DFT results

Measurements on TeO2 (α, P41212) find an optical gap of 3.75 eV. Within HSE06@PBE, tellurium dioxide (P212121) is found to have a calculated band-gap energy of 4.1 eV.
Within DFT (PBEsol), TaHf2C3 (P-3m1) (on the lattice of TaNb2C3) is found to have an out-of-plane (c-axis) ρλ product of 12.63 10⁻¹⁶ Ω m².
Within DFT (PBEsol), a sheet of SnPtS4 (+1.2% biaxial strain in its plane) is found to have a mean nearest-neighbor separation of 2.419 Å, a thickness d from the bottommost to the topmost atom of 2.758 Å, a minimum first-shell coordination distance d_min of Pt of 2.384 Å and a longest Pt–X distance (X = first-shell neighbor) of 2.394 Å.
nickel disilicide (Fm-3m) was studied in DFT (PBEsol), where its bulk modulus B_0 equals 159 GPa.
Cu2Al2SbPCl2 (C2) (-0.8% biaxial strain in the (100) plane) was studied in PET-OMat-S (machine-learned potential), where its energy difference ΔE with respect to the unstrained lattice equals 0.727 meV atom⁻¹ and its half-trace of the in-plane stress tensor (compression negative) equals -0.582 GPa.
BiScPI (P3m1) was studied in PBE+D3(BJ), where its density of states within about 0.4 eV of the Fermi energy equals 0.558 states/eV per atom.
Measurements on BiOCl (P4/nmm) find a smallest direct gap of 3.5 eV (298 K, optical absorption). tetragonal bismuthyl chloride (P4/nmm) was studied in GW (G₀W₀@PBEsol), where its calculated direct band gap equals 3.806 eV.
NbTi2Mo3N6 (P3m1) (at 2.5 GPa) was studied in r2SCAN meta-GGA, where its density of states within about 0.4 eV of the Fermi energy equals 0.494 states/eV per atom.